## low quartz (SiO2), aluminum incorporated on the silicon sublattice, charge +1, spin 1, about C2 symmetry, nucleus: O with 1 Si at 1.60 Å and 1 Al at 1.67 Å, 2.79 Å from the atom with the most spin, mean of 2 alike
HSE06 results
remark: HSE06, which gave the structure, may spread the hole too far
isotropic hyperfine interaction with the oxygen-17 nucleus: -4.17 MHz
anisotropic part b of the ¹⁷O hyperfine interaction (A∥ = a_iso + 2b): -5.94 MHz
quadrupolar coupling constant χ of oxygen-17: -3.08 MHz
asymmetry parameter η: 0.64
Voronoi spin population of the atom: 0.111 electrons
net s-electron spin within the atom's projector augmented-wave sphere: 0.002 electrons

## InGaZnO4 (P2/m), Sn on In's site next to Zn on Ga's site, Ga and Zn ordered in rows, charge +1, spin 1/2, on the In site with 6 O at a mean 2.19 Å, about Cs symmetry, nucleus: O with 3 Zn at 1.97 to 1.98 Å and 1 Ga at 2.00 Å, 2.61 Å from the atom with the most spin
PBEsol on HSE06 geometries results
remark: not a gapped ground state in this method
isotropic hyperfine interaction with the oxygen-17 nucleus: -4.37 MHz
anisotropic part b of the ¹⁷O hyperfine interaction (A∥ = a_iso + 2b): -13.3 MHz
quadrupolar coupling constant χ of oxygen-17: -1.83 MHz
Voronoi spin population of the atom: 0.081 electrons

## corundum (Al2O3), carbon incorporated on the oxygen sublattice, charge 0, spin 1, about C2 symmetry, nucleus: O with 4 Al at 1.85 to 2.06 Å, 2.6 Å from the atom with the most spin, mean of 2 alike
DD-PBE0 on HSE06 geometries results
isotropic hyperfine interaction with the oxygen-17 nucleus: -15.7 MHz
anisotropic part b of the ¹⁷O hyperfine interaction (A∥ = a_iso + 2b): -4.65 MHz
quadrupolar coupling constant χ of oxygen-17: 2.38 MHz
Voronoi spin population of the atom: 0.054 electrons

## ZnO, complex of an oxygen monovacancy and nitrogen incorporated on the oxygen sublattice, charge +2, spin 1/2, about Cs symmetry, nucleus: O with 4 Zn at 1.89 to 2.01 Å, 3.24 Å from the atom with the most spin, mean of 2 alike
HSE06 results
isotropic hyperfine interaction with the oxygen-17 nucleus: -0.86 MHz
anisotropic part b of the ¹⁷O hyperfine interaction (A∥ = a_iso + 2b): -2.46 MHz
quadrupolar coupling constant χ of oxygen-17: -0.98 MHz
asymmetry parameter η: 0.65
Voronoi spin population of the atom: 0.011 electrons
integrated p spin density inside the atomic PAW sphere: 0.011 electrons

## monoclinic HfO2 (#14), iron at an interstitial site, charge -1, spin 1/2, about C1 symmetry, nucleus: O with 1 Fe at 2.02 Å and 3 Hf at 2.11 to 2.15 Å, 2.02 Å from the atom with the most spin
r²SCAN on HSE06 geometries results
remark: in a test radical the isotropic part was over 25% off the all-electron value
isotropic hyperfine interaction with the oxygen-17 nucleus: -12.0 MHz
anisotropic part b of the ¹⁷O hyperfine interaction (A∥ = a_iso + 2b): -2.42 MHz

## bixbyite In2O3 (#206), complex of an indium monovacancy and magnesium incorporated on the indium sublattice, charge -1, spin 1/2, on the In site with 6 O at a mean 2.18 Å and the In site with 6 O at a mean 2.19 Å, about C1 symmetry, nucleus: O with 4 In at 2.16 to 2.26 Å, 3.61 Å from the atom with the most spin
PBEsol on HSE06 geometries results
isotropic hyperfine interaction with the oxygen-17 nucleus: -5.38 MHz
anisotropic part b of the ¹⁷O hyperfine interaction (A∥ = a_iso + 2b): -4.07 MHz
quadrupolar coupling constant χ of oxygen-17: -1.31 MHz
Voronoi spin population of the atom: 0.024 electrons

## monoclinic Ga2O3, complex of a native oxygen interstitial and a native oxygen interstitial, charge +1, spin 1/2, about C1 symmetry, nucleus: O with 3 Ga at 1.84 to 1.94 Å, 2.69 Å from the atom with the most spin
PBEsol on HSE06 geometries results
remark: this charge is never the stable one
isotropic hyperfine interaction with the oxygen-17 nucleus: -0.64 MHz
anisotropic part b of the ¹⁷O hyperfine interaction (A∥ = a_iso + 2b): -3.28 MHz
quadrupolar coupling constant χ of oxygen-17: 6.14 MHz
Voronoi spin population of the atom: 0.018 electrons

## ordered Hf0.5Zr0.5O2 (#7), lanthanum incorporated on the zirconium sublattice, polar orthorhombic phase, Hf and Zr in alternate (001) planes, charge 0, spin 1/2, about C1 symmetry, nucleus: O with 1 Zr at 2.12 Å, 2 Hf at 2.13 to 2.24 Å and 1 La at 2.44 Å, 4.67 Å from the atom with the most spin
PBEsol on HSE06 geometries results
remark: a lower, rearranged state exists
isotropic hyperfine interaction with the oxygen-17 nucleus: -2.71 MHz
anisotropic part b of the ¹⁷O hyperfine interaction (A∥ = a_iso + 2b): -4.72 MHz
quadrupolar coupling constant χ of oxygen-17: -1.36 MHz
Voronoi spin population of the atom: 0.029 electrons

## monoclinic ZrO2 (P21/c), Cu on Zr's site, charge +1, spin 1, about C1 symmetry, nucleus: O with 2 Zr at 2.07 to 2.10 Å and 1 O at 2.30 Å, 2.72 Å from the atom with the most spin
PBEsol on HSE06 geometries results
remark: a lower, rearranged state exists
isotropic hyperfine interaction with the oxygen-17 nucleus: -13.2 MHz
anisotropic part b of the ¹⁷O hyperfine interaction (A∥ = a_iso + 2b): -44.3 MHz
quadrupolar coupling constant χ of oxygen-17: -8.75 MHz
Voronoi spin population of the atom: 0.632 electrons